Calculated properties

We ran DFT-r2SCAN on rhombohedral CuSr2Zn (R3m) (uniaxial [11-20] strain of +2.4%) and found that its lowest optical phonon at the zone centre (negative if imaginary) is 63.34 cm⁻¹.
We ran MACE-MPA-0 (machine-learned potential) on HfAl3 (Pm-3m) (at 12 GPa) and found that its lowest optical phonon at the zone centre (negative if imaginary) is 228.7 cm⁻¹.
We ran MACE-MPA-0 (machine-learned potential) on cubic O6PbSr2Ti (Fm-3m) and found that its lowest optical phonon at the zone centre (negative if imaginary) is -167.1 cm⁻¹.
We ran r2SCAN+D3(BJ) on rhombohedral Sb2Se2Te (R3m) (uniaxial [0001] strain of -1%) and found that its lowest optical phonon at the zone centre (negative if imaginary) is 46.06 cm⁻¹.
We ran SevenNet-l3i5 (machine-learned potential) on Ta3W2Mo (P4/mmm) and found that its lowest optical phonon at the zone centre (negative if imaginary) is 68.84 cm⁻¹.
We ran DFT-HSE06 on orthorhombic InMg2Rh3 (Cmmm) and found that its lowest optical phonon at the zone centre (negative if imaginary) is 90.74 cm⁻¹.
We ran DFT-PBEsol on RbLi2BiBr3Cl3 (P1) and found that its lowest optical phonon at the zone centre (negative if imaginary) is 38.26 cm⁻¹, its mean electronic relative permittivity is 3.169 and its long-wavelength refractive index (mean over directions) is 1.780.
When Sn3Pt2S8Se2 (P3m1) (-1.5% uniaxial strain along [11-20], other dimensions held) is calculated with PET-OMat-S+D3(BJ) (machine-learned potential), the lowest optical phonon at the zone centre (negative if imaginary) is 18.22 cm⁻¹.
We ran DFT (LDA) on Ru (uniaxial [11-20] strain of +3%) and found that its lowest optical phonon at the zone centre (negative if imaginary) is 199.3 cm⁻¹.
We ran MEAM (force field) on monoclinic C2Si3 (Cm) (biaxial ε∥ = +1.6%, (001) plane) (remark: doubtful: it relaxed to a cell whose proportions differ from the given one's by over 8%) and found that its lowest optical phonon at the zone centre (negative if imaginary) is -282.5 cm⁻¹.
We ran DFT-PBEsol on tetragonal B5N4Sb (I-4) and found that its lowest optical phonon at the zone centre (negative if imaginary) is 294.7 cm⁻¹, its mean electronic relative permittivity is 7.359, its mean linear thermal expansion coefficient at 300 K is 4.746 10⁻⁶/K, its thermal expansion coefficient across the c axis at 300 K is 5.507 10⁻⁶/K, its thermal expansion coefficient along the c axis at 300 K is 3.224 10⁻⁶/K and its mean Grüneisen parameter at 300 K is 1.296.
When HfScZnGa (I-4m2) (on the lattice of HfTiZnGa) is calculated with DFT-HSE06, the lowest optical phonon at the zone centre (negative if imaginary) is 153.7 cm⁻¹.